According to r2SCAN+rVV10, orthorhombic Ag2 Ge1 S1 Se2 (space group Cmc2<sub>1</sub>, no. 36) has a theoretical bandgap energy of 0.47 eV.
At the LDA+SOC level, a (111) film of YbIn3 (about 8 Å thick, with Sn for the outermost In) shows a theoretical bandgap energy of 0.00 eV.
At the DFT (PBEsol) level, the (010) face of monoclinic magnesium beryllium selenide (MgBe<sub>2</sub>Se<sub>3</sub>) (space group Cc, no. 9) (5.8 Å thick) shows a theoretical bandgap energy of 2.31 eV.
At the HSE06 hybrid DFT level, a (001) thin film of Pt-Ni compound Pt<sub>5</sub>Ni<sub>4</sub> (approx. thickness: 8 Å, orientation: {210} (parent cubic basis)) shows a theoretical bandgap energy of 0.00 eV.